Calculated properties

Q: What does SCAN give for monoclinic Cd2Zn2Se3Te (Pm) (remark: doubtful: it includes the strain energy of another functional's geometry)?
A: The ΔE_f is -0.61 eV atom⁻¹.

Task: estimate the DFT (PBEsol) result for tetragonal SnHgAg2S4 (I-42m).
Answer: ΔE_f -0.25 eV atom⁻¹

Q: What does SevenNet-0 (machine-learned potential) give for trigonal TiZnTeO6 (P312)?
A: The ΔE_f is -1.75 eV atom⁻¹.

Task: estimate the MACE-MPA-0 (machine-learned potential) result for tetragonal AlLa2SrC (P4/mmm).
Answer: ΔE_f -0.08 eV atom⁻¹

Q: What does PET-MAD-S 1.6 (machine-learned potential) give for rhombohedral Mo2VTa2 (R-3m)?
A: The ΔE_f is -0.10 eV atom⁻¹.

Task: estimate the SevenNet-0+D3(BJ) (machine-learned potential) result for K2ScSbTe3S (Pm).
Answer: ΔE_f -1.00 eV atom⁻¹

Q: What does r²SCAN+rVV10+SOC give for monoclinic ZrSeTe (C2/m) (remark: doubtful: it includes the strain energy of another functional's geometry)?
A: The ΔE_f is -1.31 eV atom⁻¹.

Task: estimate the DFT (PBEsol) result for orthorhombic ThCs2Br3Cl2I (Fmm2).
Answer: ΔE_f -1.99 eV atom⁻¹

Task: estimate the DFT-LDA result for monoclinic B2In2PAs3 (Cm) (remark: doubtful: it includes the strain energy of another functional's geometry).
Answer: ΔE_f 0.22 eV atom⁻¹

Q: What does r2SCAN meta-GGA give for TaNb2C3 (P-6m2)?
A: The ΔE_f is -0.27 eV atom⁻¹.

Q: What does PET-OMAD-S (machine-learned potential) give for tetragonal In4NPAs2 (P-4m2)?
A: The ΔE_f is -0.04 eV atom⁻¹.

Task: estimate the DFT (PBEsol) result for ScInZr2C4 (Cmmm).
Answer: ΔE_f -0.07 eV atom⁻¹

Q: What does MACE-MPA-0 (machine-learned potential) give for monoclinic ScYNa2SeS3 (Pm)?
A: The ΔE_f is -1.76 eV atom⁻¹.

Task: estimate the BEEF-vdW result for ZrAgGa2 (P4/mmm).
Answer: ΔE_f -0.37 eV atom⁻¹

Q: What does DFT (PBEsol) give for Y2GaCu3O6 (C2/m) (remark: doubtful: it relaxed to a cell whose proportions differ from the given one's by over 8%)?
A: The ΔE_f is -2.05 eV atom⁻¹.

Task: estimate the DFT (PBEsol) result for tetragonal Al3CuRh (I4mm).
Answer: ΔE_f -0.48 eV atom⁻¹